Computed values

MACE-MPA-0 (machine-learned potential) predicts that BaSr3Cu2As2O2 (space group Pm) has a Voigt–Reuss–Hill shear modulus of 30.61 GPa, a modulus of elasticity (Hill average) of 77.11 GPa, a largest normal-mode wavenumber at the simulation cell's Brillouin-zone center of 411.7 cm-1, a mixing energy relative to Ba2CuAsO and Sr2CuAsO in the P21/m structure of 18.38 meV/atom, a Poisson's ratio (Hill) of 0.260 and a longitudinal sound velocity v_l (polycrystalline) of 4.234 km s⁻¹.

CAM-B3LYP gives a neutral Mg interstitial in MgZn7SSe7 (space group Cm) (32-atom cell) a calculated E_LUMO − E_HOMO of 3.522 eV.

LDA predicts that intermetallic ScRe2 (space group P6_3/mmc) has a D(E) averaged from about 0.4 eV below to about 0.4 eV above E_F of 0.725 states/eV per atom.

r²SCAN predicts that neutral C on the N site (C_N) in Nb2CN (space group Cmc2_1) (relative to the pure elements, supercell of 32 atoms) has an E_f of 2.28 eV.

HSE03 gives a sheet of GeTe (space group P212121) (1 layer) an electron affinity of 3.52 eV. In experiments on GeTe (R3m), the electron affinity is 4.2 eV (2e+20 carriers per cm³, from Al-Al2O3-GeTe junction, tunnelling).

r²SCAN gives intermetallic Co2Pt3 (space group Fmmm) a B_0 of 236 GPa.

r²SCAN+D3(BJ) gives vanadium on the Ta site in zirconium titanium tantalum nitride (ZrTi2TaN4) (space group P2/m) (1 in every 4 substituted) (remark: doubtful) a M_tot per cell of 1.614 Bohr magnetons.

LAK gives a neutral N-site vacancy (V_N) in Y4N2S2Se (space group C2/m) (27-atom simulation cell) a calculated maximum gap around the Fermi energy of 1.476 eV and a calculated E_LUMO − E_HOMO of 0.000 eV.

mBEEF gives Sc2Zr2Se3S3 (space group Pm) a volume per atom of 23.6 Å³/atom.

GGA-PBEsol predicts that a (100) slab of intermetallic RhPt2Zn (space group I4/mmm) (7.7 Å thick film) has a γ_surf of 2.09 J/m2.

SG4 predicts that a neutral Mg-site vacancy (V_Mg) in intermetallic Mg3Zr4 (space group P6_3/m) (zirconium-rich, 28 atoms/cell) has an E_f of 1.92 eV.

GAM predicts that a (010) slab of boron oxide-II (6.9 Å thick film) has an ionization potential (IP) of 7.79 eV.

HISS+SOC gives a (100) slab of magnesium lead selenide (MgPb4Se5) (space group C2/m) (18.3 Å thick film) a calculated minimum direct energy gap of 1.215 eV.

MACE-MPA-0 (machine-learned potential) gives ScGa11Ge6O30 (space group P1) a transverse elastic wave velocity in the polycrystal of 3.328 km s⁻¹ and a θ_D^el of 490.8 K.

HSE03 gives a (010) film of Sc3Sb2Te (about 12 Å thick ({110} on the underlying cubic axes)) (remark: doubtful) a WF of 3.99 eV.

r²SCAN gives S substituting for F in CuF3 (space group R-3c) (1 in 24) a substitution energy of 0.08 eV.

GGA-PBEsol predicts that a (110) thin film of tungsten ruthenium silicide (WRu2Si) (slab thickness of about 8 Å, indexed in the ordered cell, Ru atoms nearest the surface replaced with Fe) has a D(E) averaged from about 0.2 eV below to about 0.2 eV above E_F of 0.898 states/eV per atom, a spin polarisation in the vicinity of the Fermi level of -40.07 % and a largest atomic spin magnetic moment of 1.608 Bohr magnetons.

BEEF-vdW gives the (10-10) surface of Rh2NiZn3 (space group P-3m1) (3.6 Å film) a D(E) averaged from about 0.2 eV below to about 0.2 eV above E_F of 1.357 states/eV per atom.

rVV10 gives neutral O in an interstitial position (O_i) in intermetallic Pd5Sn7 (space group I4mm) (tin-rich, 36 atoms/cell) (remark: doubtful: it includes the strain energy of another functional's geometry) an E_f of -1.48 eV.

r²SCAN+rVV10 predicts that zirconium tantalum molybdenum sulfide (ZrTa2MoS8) (space group Pmm2) (remark: doubtful) has a D(E) averaged from about 0.4 eV below to about 0.4 eV above E_F of 0.355 states/eV per atom.

r²SCAN+SOC gives Bi on the Tl site (Bi_Tl) in thallium monotelluride (space group C2/c) (1 in every 16 substituted) (remark: doubtful: it includes the strain energy of another functional's geometry) a substitution energy of 0.53 eV.

r²SCAN+rVV10 predicts that a (110) slab of intermetallic Zr4RuRh (space group P4/mmm) (4.6 Å thick film) has a γ_surf of 1.98 J/m2.

GGA-PBEsol gives P on the O site (P_O) (3-fold site) in BaNiSe2O8 (space group R-3) (1 in every 32 substituted) (remark: doubtful: the cell isn't fully relaxed) a calculated maximum gap around the Fermi energy of 0.674 eV and a calculated E_LUMO − E_HOMO of 0.674 eV.

HSE03 predicts that In2GaAlS6 (space group C2/c) has an electron effective mass m* of 0.28 m0.